Computed values

[DD-r2SCANH] In2AlP3 in C222, neutral P vacancy (next to 1 Al and 3 In), 24-atom cell (remark: doubtful): calculated largest gap near E_F = 0.689 eV, total magnetic moment per cell = 0.250 μ_B, max. atomic spin moment m_s = 0.031 μ_B
[CAM-B3LYP] chalcopyrite ZnSnAs2, substitutional W impurity at the Zn site, 1 out of 8: calculated largest gap near E_F = 2.002 eV, calculated HOMO-LUMO gap = 2.002 eV [measured: undoped ZnSnAs2 (chalcopyrite, I-42d): band gap 0.73 eV (at Γ)]
[HISS] montroydite (HgO), substitutional Au impurity at the Hg site, 1 out of 16: calculated largest gap near E_F = 1.963 eV, calculated HOMO-LUMO gap = 1.963 eV, total magnetic moment per cell = 1 μ_B, max. atomic spin moment m_s = 0.492 μ_B [measured: undoped HgO (Pnma): band gap 2.2 eV]
[DFT-HSE06] MoOBr4 in No. 79, neutral Br-site vacancy, 30 atoms per supercell: calculated largest gap near E_F = 0.414 eV, calculated HOMO-LUMO gap = 0.273 eV, total magnetic moment per cell = 1 μ_B, max. atomic spin moment m_s = 0.467 μ_B
[DFT-HSE06] YSc3Al2N6 in No. 10: calculated largest gap near E_F = 1.385 eV, calculated HOMO-LUMO gap = 1.385 eV
[DFT-PBEsol] chalcopyrite-type CuPN2, substitutional Ge impurity at the N site, 25% Ge doping: calculated largest gap near E_F = 0.576 eV, calculated HOMO-LUMO gap = 0.000 eV
[DFT (LDA)] Y2Sc2GaN5 in No. 166: calculated largest gap near E_F = 0.267 eV, calculated HOMO-LUMO gap = 0.267 eV
[DFT-HSE06] ordered inverse spinel Zn2TiO4, substitutional Cd impurity at the Zn site (4-fold site), 1 out of 8: calculated largest gap near E_F = 4.165 eV, calculated HOMO-LUMO gap = 4.165 eV [measured: undoped Zn2TiO4 (cubic inverse spinel, Fd-3m): optical gap 3.56 eV (direct Tauc plot, phase assigned within multiphase powder, diffuse reflectance Tauc plot)]